Crystal, Space group, Functional, net magnetic moment μ [μ_B/atom]
Li3GaAl2O6, C2/m, r²SCAN, 0.00
VOBr, "Pmmn, orthorhombic", GGA-PBE, 0.67